When the reaction CoCl2* → CoCl* + Cl* on Co(0001) is calculated with rev-vdW-DF2 (remark: this method puts whole depositions too far uphill), the reaction energy for separately adsorbed reactants and products is 0.04 eV.

We ran optB88-vdW//rev-vdW-DF2 on the surface step MoO2I2* + H* → MoO2I* + HI* on the (110) face of molybdenum (remark: this method puts whole depositions too far uphill; a bond is so stretched that an adsorbate may be little more than its pieces) and found that its reaction energy for separately adsorbed reactants and products is 2.06 eV.

We ran RPBE//rev-vdW-DF2 on the reaction CH2CHCHCH2* → CH2CHCHCH* + H* on Ru(10-11) (remark: not checked against measurements) and found that its reaction energy for separately adsorbed reactants and products is -0.28 eV.

We ran rev-vdW-DF2 on the CC(O)C(O)O* fragmentation step giving CCO* + CO2* on an Cu(111) slab (remark: not checked against measurements) and found that its reaction energy for separately adsorbed reactants and products is -1.55 eV.

When the reaction Ni(tmeda)Cl* + AlH3Cl* → NiH(tmeda)Cl* + AlH2Cl* on Al/Ni-terminated NiAl(110) (tmeda: tetramethylethylenediamine) is calculated with r²SCAN+rVV10//rev-vdW-DF2 (remark: this method puts whole depositions too far uphill), the reaction energy for separately adsorbed reactants and products is -0.24 eV.

We ran r²SCAN+rVV10//rev-vdW-DF2 on dissociation of adsorbed SiCl3F into SiCl3* and F* on Si-terminated Mo3Si(110) (remark: not checked against measurements) and found that its reaction energy for separately adsorbed reactants and products is -0.68 eV.

We ran r²SCAN+rVV10//rev-vdW-DF2 on the reaction AlCpI* → AlI* + (Cp)* on Al-terminated Al3Ta(110) (remark: this method puts whole depositions too far uphill; the surface itself rearranges) and found that its reaction energy for separately adsorbed reactants and products is 0.54 eV.

We ran rev-vdW-DF2 on the surface step RhCl(PF3)2* + Zn* → Rh(PF3)2* + ZnCl* on the (111) face of rhodium (remark: this method puts whole depositions too far uphill) and found that its reaction energy for separately adsorbed reactants and products is 0.18 eV.

We ran r²SCAN+rVV10 on the reaction OH* + ethanedithiol → C2H5S2* + H2O (ethanedithiol = 1,2-ethanedithiol) on non-crystalline SiO2 with 4.1 surface OH groups per square nanometer (supercell area of 1.45 nm²) (remark: not checked against measurements; one patch of a glass that a learned potential made; the slab has a lower form) and found that its E(adsorbed products) − E(separated reactants) is -0.23 eV, its reaction energy from the separated reactants to the separated products is 0.45 eV, its reaction energy from the separated reactants to the separated products, with the surface annealed is 0.28 eV and its desorption energy of the gaseous by-product is 0.68 eV.

When the reaction O-H* + Ru(tmm)(CO)3 → O-Ru(CO)3(tmm·H)* (Ru(tmm)(CO)3 = tricarbonyl(trimethylenemethane)ruthenium) at a full inhibitor layer of trimethoxy(propyl)silane (bound by Si(nPr)(OMe)3 + H* → SiC5H13O2* + CH4O; 1.6 per nm²) on non-crystalline Ta2O5 with 4.7 surface OH groups per square nanometer (supercell area of 1.27 nm²) is calculated with HSE06-D3(BJ)//r²SCAN+rVV10 (remark: not checked against measurements; one patch of a glass that a learned potential made; the slab has a lower form), the E(adsorbed products) − E(separated reactants) is -0.63 eV.

We ran rev-vdW-DF2//r²SCAN+rVV10 on the reaction N-H* + SiMe3(NEt2) → N-SiMe3* + HNEt2 (first ligand exchange) on β-Si3N4(0001) with 6.0 NH2 and 6.0 NH per nm² (1.50 nm² cell) (remark: not checked against measurements; the by-product is still bonded) and found that its energy change from separated reactants to products still adsorbed on the surface is 1.16 eV.

We ran RPBE//rev-vdW-DF2 on SiI3N(CH3)2* → N(CH3)2* + SiI3* on the Si-terminated C49-TiSi2(021) surface (a < c < b) (remark: not checked against measurements; the surface itself rearranges; an adsorbate has partly split) and found that its reaction energy for separately adsorbed reactants and products is -0.63 eV.